DFT results

r²SCAN predicts that a neutral P-on-Ru antisite (P<sub>Ru</sub>) in SrRu<sub>2</sub>SiP (I4mm) (simulation box of 25 atoms) has a density of states within about 0.4 eV of the Fermi level of 0.402 states/eV per atom.

GGA-PBEsol predicts that intermetallic Y<sub>3</sub>CuAl<sub>3</sub> (P-1) has a density of states within about 0.4 eV of the Fermi level of 0.890 states/eV per atom.

GGA-PBEsol predicts that intermetallic CoOs<sub>3</sub>Ga (Cm) has a density of states within about 0.4 eV of the Fermi level of 1.030 states/eV per atom and an energy of mixing from Os4Ga and Co4Ga in the I4/m structure of -4.200 meV/atom.

GGA-PBEsol predicts that intermetallic VCr<sub>2</sub>Pd (Ama2) (remark: doubtful) has a density of states within about 0.4 eV of the Fermi level of 1.343 states/eV per atom and a largest spin moment on one atom of 0.464 μB.

HSE12s gives Cd substituting for Ti (site 2 of 2) in TiAl3 (I4/mmm) (25% Cd) a density of states within about 0.4 eV of the Fermi level of 0.375 states/eV per atom.

GGA-PBEsol gives Cs2MnFeC6N6 (I4/mmm) a density of states within about 0.4 eV of the Fermi level of 0.266 states/eV per atom, a spin polarisation near the Fermi level of -90.58 % and a largest spin moment on one atom of 0.761 μB.

r²SCAN gives neutral interstitial O (O<sub>i</sub>) in Ti<sub>3</sub>VO<sub>8</sub> (titanium vanadium oxide) (Immm) (simulation box of 36 atoms) a density of states within about 0.4 eV of the Fermi level of 0.119 states/eV per atom, a spin polarisation near the Fermi level of 26.23 %, a net spin moment of the cell of 1 μB and a largest spin moment on one atom of 0.892 μB.

HISS predicts that Hf<sub>6</sub>ZrCN<sub>6</sub> (R3m) has a density of states within about 0.4 eV of the Fermi level of 0.223 states/eV per atom.

HSEsol predicts that a neutral Rh vacancy (V<sub>Rh</sub>) (next to 6 Ga and 3 Mg) in intermetallic MgRhGa (P31m) (simulation box of 27 atoms) has a density of states within about 0.4 eV of the Fermi level of 0.281 states/eV per atom.

GGA-PBEsol predicts that substitutional Pt on the Ir site (Pt<sub>Ir</sub>) in intermetallic Ir<sub>2</sub>Rh<sub>7</sub> (P-31m) (substitution level 1/6) has a density of states within about 0.4 eV of the Fermi level of 1.275 states/eV per atom.

GFN1-xTB (tight binding) gives Zr<sub>2</sub>Se (zirconium selenide) (P6<sub>3</sub>/mmc) (remark: doubtful: it relaxed to a cell whose proportions differ from the given one's by over 8%) a density of states within about 0.4 eV of the Fermi level of 4.254 states/eV per atom.

LDA predicts that intermetallic La<sub>3</sub>Rh<sub>2</sub> (R-3) has a density of states within about 0.4 eV of the Fermi level of 0.841 states/eV per atom.

r²SCAN gives gold (Im-3m) a density of states within about 0.4 eV of the Fermi level of 0.260 states/eV per atom.

LDA gives D022 VAl3 (I4/mmm) a density of states within about 0.4 eV of the Fermi level of 0.306 states/eV per atom.

rev-vdW-DF2 gives Ag substituting for Rh in Nb2RhCo2 (P4/mbm) (1 in 6) a density of states within about 0.4 eV of the Fermi level of 0.803 states/eV per atom.

r²SCAN gives substitutional Ni on the Al site (Ni<sub>Al</sub>) (site 3 of 3) in intermetallic FeAl<sub>6</sub> (Cmcm) (substitution level 1/24) a density of states within about 0.4 eV of the Fermi level of 0.303 states/eV per atom.

GGA-PBEsol predicts that substitutional Ti on the In site (Ti<sub>In</sub>) in D022 Pd<sub>3</sub>In (substitution level 1/8) has a density of states within about 0.4 eV of the Fermi level of 0.547 states/eV per atom.

PBEsol+SOC predicts that substitutional Y on the U site (Y<sub>U</sub>) in LiUN<sub>2</sub> (lithium uranium nitride) (I4<sub>1</sub>/amd) (doped with 12.5% yttrium) (remark: doubtful) has a density of states within about 0.4 eV of the Fermi level of 0.720 states/eV per atom, a net spin moment of the cell of 1.922 μB, a largest spin moment on one atom of 0.449 μB and a largest orbital moment on one atom, in size of 0.641 μB.

optB86b-vdW gives intermetallic Ta<sub>3</sub>NbRu<sub>2</sub> (Amm2) (remark: doubtful: the average over energy may be far from the value at the Fermi level itself, and can even change the other way) a density of states within about 0.4 eV of the Fermi level of 0.834 states/eV per atom.

vdW-DF3-opt2 gives Zr<sub>2</sub>Ru<sub>12</sub>Si<sub>7</sub> (zirconium ruthenium silicide) (P-6) a density of states within about 0.4 eV of the Fermi level of 0.805 states/eV per atom.

r²SCAN predicts that a neutral Ti vacancy in HfTiP (P31m) (27-atom cell) has a density of states within about 0.4 eV of the Fermi level of 0.520 states/eV per atom.

vdW-DF-cx gives Pt substituting for Fe in Ta4FeP (P4/mcc) (1 in 4) a density of states within about 0.4 eV of the Fermi level of 0.811 states/eV per atom.

r²SCAN predicts that a neutral Pt-on-Ag antisite in Pt7Ag (Fm-3m) (32-atom cell) has a density of states within about 0.4 eV of the Fermi level of 1.259 states/eV per atom.

LDA gives substitutional Cu on the Ru site (Cu<sub>Ru</sub>) in intermetallic Ru<sub>3</sub>Ir (P6<sub>3</sub>/mmc) (substitution level 1/18) a density of states within about 0.4 eV of the Fermi level of 0.879 states/eV per atom.